Simulation summary

adsorbate-free Cu(100), surface Cu atom (bonded to 8 Cu, and to Ti of the adsorbate; level with the adsorbate-free surface's top heavy atom; one of 3 alike) beside the adsorbed product of the step Ti(NMe2)4 → Ti(NMe2)3* + NMe2*, coverage 0.99 per nm² by RPBE ΔSCF on r2SCAN+rVV10 geometries (remark: its lab check passed, but had no case like this; the product may have lower forms) -> E_B(Cu 2p3/2) (E_F = 0, calibrated to one experimental line) 932.67 eV, Cu 2p3/2 relative binding energy (substrate line set to zero) -0.14 eV